First-principles data

CaRh$_6$As$_4$ (space group P$\bar{6}$m2), neutral Rh vacancy (4-fold site), cell size N$_{atoms}$ = 33 / r2SCAN+D3(BJ)-ATM / density of states within about 0.4 eV of the Fermi level 0.447 states/eV per atom
ordered HfSSe$_{0.5}$Te$_{0.5}$ (space group Pm), freestanding sheet, 2 layers thick / r2SCAN+D3(BJ) (remark: doubtful) / electron affinity 5.16 eV
Rh$_2$NiAl$_4$ (space group R$\bar{3}$m) / PBEsol+DMFT / calculated band gap 0.00 eV
Li$_2$HfCl$_6$ (space group R$\bar{3}$), freestanding sheet, layer number N = 1 / rVV10 / ionization energy 8.22 eV
BaRhZn$_2$ (space group R3m), (11$\bar{2}$0) slab, 8.7 Å thick film / r2SCAN / surface energy 0.79 J/m2
ordered Ta$_{0.5}$Nb$_{0.5}$Pd$_3$ (space group P$\bar{6}$m2) / PET-OMat-S (machine-learned potential) / volume 15.6 Å³/atom
RuIr$_3$Co, (001) thin film, approximately 10 Å thick, indexed in the ordered unit cell, with Ni on the outermost Ir sites / LDA / net magnetic moment 0.20 μB/atom
IrCoGe$_4$ (space group P4/mmm) / MACE-MPA-0 (machine-learned potential) / bulk modulus 129 GPa
rock-salt BaO (space group Fm$\bar{3}$m) / HSE06 / volume 21.2 Å³/atom
TiSn$_3$S$_4$Se$_4$ (space group Pm), neutral S vacancy (site 1 of 4), 24-atom simulation cell, with respect to the elemental phases / rVV10 / formation energy 1.31 eV
LaPd$_4$Sn$_6$, (001) thin film, approximately 10 Å thick, indexed in the unit cell of the ordered structure / optB88-vdW / work function 4.34 eV
Nb$_2$WMo$_6$ (space group C2/m) / PBEsol / density of states within about 0.2 eV of the Fermi level 0.524 states/eV per atom